Calculated properties

Within r2SCAN meta-GGA, an O atom (bonded to 1 In and 2 Ga; 3.22 Å from the defect) at an O vacancy (charge 0; the missing O was bonded to 3 In; nearest metals In at 1.9 Å, In at 2.0 Å, In at 2.1 Å, Zn at 2.9 Å and Ga at 3.4 Å) in InGaZnO4 (amorphous, quench rate = 3 K/ps) (remark: not checked against measurements; a learned potential made the glass; with the core hole its sign may differ) is found to have a ΔE_B(O 1s, initial state) with respect to the pristine-film O average of 0.50 eV and an initial-state O 1s core-level binding energy shift relative to the same atom in the defect-free structure of -0.12 eV. Within HSE06 on r2SCAN geometries, an O atom (bonded to 2 Ga and 1 Zn; to 3 Ga and 1 Zn without the defect; 3.44 Å from the defect) at interstitial H (charge -1; as a hydroxyl; nearest metals Ga at 2.4 Å, Ga at 2.5 Å, In at 2.6 Å, Ga at 2.7 Å and In at 2.9 Å) in amorphous phase of In-Ga-Zn-O with 1:4:1 cation stoichiometry (remark: such values missed their lab check; a learned potential made the glass; metals trap two of the electrons, and in HSE06 such forms are almost never as stable as charge +1; includes a lasting rearrangement of the glass) is found to have a ¹⁷O quadrupole coupling constant (C_Q) of 5.48 MHz. a free-standing slab model of the (101) surface of polar orthorhombic Pmn2_1 HfO2 containing 6 cation layers (indexed on a 3.4 × 5.1 × 3.8 Å cell, bare, faces named by its polarization as cut) was studied in r2SCAN+rVV10 (remark: not checked against measurements; the film left that phase as it relaxed, and what it became depends on the search), where its layer-averaged bond length for cation layer 1 (layer 1 at the positive polar face) equals 2.051 Å, its layer-averaged bond length for cation layer 2 (layer 1 at the positive polar face) equals 2.110 Å, its layer-averaged bond length for cation layer 3 (layer 1 at the positive polar face) equals 2.117 Å, its layer-averaged bond length for cation layer 4 (layer 1 at the positive polar face) equals 2.117 Å, its layer-averaged bond length for cation layer 5 (layer 1 at the positive polar face) equals 2.110 Å and its layer-averaged bond length for cation layer 6 (layer 1 at the positive polar face) equals 2.051 Å. Within HSE06 hybrid DFT, interstitial Al in wurtzite AlN (P63mc) (charge +2, spin 1/2, about C3v symmetry, nucleus: N with 4 Al at 1.87 to 1.89 Å, 5.7 Å from the atom with the most spin, mean of 3 alike) (remark: this charge is never the stable one; rough, as it's sensitive to the k-mesh) is found to have an isotropic hyperfine parameter A_iso of ¹⁴N of 4.00 MHz and an axial part b of the ¹⁴N hyperfine interaction (A∥ = a_iso + 2b) of 0.27 MHz. Within ωB97M-V//ωB97X-D3(BJ), the gas-phase dissociative electron attachment e⁻ + ZrMe(OMe) → ZrMe⁻ + OCH3 (remark: not checked against measurements; a ground state's spin is unsure) is found to have a thermodynamic threshold energy at 0 K of 4.25 eV. a 5-atom Au cluster on Ru(0001), with a full layer of H in fcc hollows (lowest form found, unreacted with the surface) was studied in RPBE (remark: the same calculation in r2SCAN+rVV10 missed its lab check; rests on an intact structure that is metastable against reacting with the surface), where its energy gain per atom on clustering of isolated adatoms (positive if clustering is favorable) equals 0.52 eV, its energy required to detach a single atom from the cluster onto the bare surface as an isolated adatom equals 0.33 eV, its formation energy per metal atom (reference: bulk metal) equals 0.66 eV, its mean adsorption energy per atom relative to free atoms (positive = exothermic) equals 1.79 eV and its energy to split into supported clusters of 3 and 2 atoms equals 0.30 eV. a single Mo adatom on Mg(0001) was studied in transition-state theory on PBEsol with r2SCAN+rVV10's prefactor (remark: the same calculation in r2SCAN+rVV10 missed its lab check on barriers; only a scale, as the barrier is under 3 kT), where its per-path rate constant for hopping in the lowest-barrier direction at 25 °C equals 1.3e+11 s⁻¹, its per-path rate constant for hopping in the lowest-barrier direction at 100 °C equals 2e+11 s⁻¹, its per-path rate constant for hopping in the lowest-barrier direction at 250 °C equals 3.2e+11 s⁻¹ and its per-path rate constant for hopping in the lowest-barrier direction at 400 °C equals 4.2e+11 s⁻¹. Within PBE0-D3(BJ)//ωB97X-D3(BJ), the gas-phase dissociative ionization e⁻ + PtHMe3 → PtHMe2⁺ + CH3 + 2 e⁻ (remark: not checked against measurements) is found to have a thermodynamic threshold energy at 0 K of 8.66 eV. Ta-doped monoclinic HfO2 (P21/c) with 12.5% of cation sites doped and charge-compensating cation vacancies on 3.12% of cation sites (stress-free, one quasi-random Hf27Ta4O64 cell) was studied in r2SCAN+rVV10 (remark: not checked against measurements), where its pseudocubic lattice parameter, shortest axis equals 5.073 Å, its b_pc (a_pc ≤ b_pc ≤ c_pc) equals 5.172 Å and its longest pseudocubic lattice constant equals 5.238 Å. Within r2SCAN meta-GGA, tetragonal ordered PtCd0.5Zn0.5 (P4/mmm, No. 123) (r2SCAN structure) is found to have a (ρ₀λ)_a, constant mean free path of 12.9 ×10⁻¹⁶ Ω m², a product of bulk resistivity and electron mean free path for current along c, with constant mean free path of 9.69 ×10⁻¹⁶ Ω m² and a constant-mean-free-path ρλ (harmonic mean over the three principal axes) of 11.6 ×10⁻¹⁶ Ω m². Within DD-RSH-CAM, a Br atom occupying a C lattice site (Br_C) in 3C-carborundum is found to have a zero-phonon line (ZPL) for hole capture at q = +2 of 1.48 eV, a lattice relaxation energy for hole capture by the +2 charge state of 0.12 eV, a free-to-bound emission peak (radiative hole capture, initial q = +2) of 1.36 eV and a PL band width W(300 K) for hole capture by the +2 state of 0.19 eV. Within rev-vdW-DF2, the reaction SiI2(a) → SiI(a) + I(a) on δ-Ni2Si(100), Ni termination, b < a < c axis convention (remark: not checked against measurements; a bond is so stretched that an adsorbate may be little more than its pieces) is found to have a ΔE_rxn (species adsorbed separately) of -0.40 eV. Within scalar-relativistic r2SCAN, an isolated Si⁰–K⁰ atom pair (lowest electronic state found, positive if the K end is positive) is found to have a dipole moment with the atoms 1 Å apart of 4.45 D, a dipole moment with the atoms 1.1 Å apart of 4.76 D, a dipole moment with the atoms 1.2 Å apart of 5.10 D, a dipole moment with the atoms 1.3 Å apart of 5.44 D, a dipole moment with the atoms 1.4 Å apart of 5.74 D and a dipole moment with the atoms 1.5 Å apart of 5.98 D. Within transition-state theory on r2SCAN+rVV10, the reaction Zr(NMe2)4 → C8H23N4Zr* + H* (by C-H scission; Zr(NMe2)4 = tetrakis(dimethylamido)zirconium) at a full inhibitor layer of aniline (bound by aniline → C6H6N* + ½ H2; 2.0 per nm²) on clean W(110) surface (1.48 nm² cell, gas at 10 Pa) (remark: not checked against measurements; its electronic state is in doubt; with estimated vibrations) is found to have an activation energy for reaction out of the adsorbed state from the Arrhenius equation at 250 °C of 0.31 eV, a log10 A (s⁻¹), reaction from the adsorbed state, 250 °C of 8.0 and a log k (base 10, k in s⁻¹) for the surface reaction from the adsorbed state at 250 °C of 4.9. An F atom (bonded to Sn; one of 2 alike) of intact adsorbed SnF4 on (101) face of alpha-cristobalite SiO2 carrying 4.9 hydroxyls per square nanometre as single silanols (coverage 0.61 per nm²) was studied in PBEsol ΔSCF on r2SCAN+rVV10 geometries (remark: its lab check passed, but had no case like this), where its F 1s core ionization energy (relative to the vacuum level of the surface with no adsorbate, calibrated using one experimental peak) equals 690.73 eV. Within HSE06 hybrid DFT, tetragonal P42/nmc ZrO2 with Gd and Nb substituting 12.5% and 12.5% of the cations, respectively (stress-free, one quasi-random Zr24Gd4Nb4O64 cell) (remark: not checked against measurements) is found to have a pseudocubic lattice parameter, shortest axis of 5.118 Å, a b_pc (a_pc ≤ b_pc ≤ c_pc) of 5.133 Å and a longest pseudocubic lattice constant of 5.214 Å.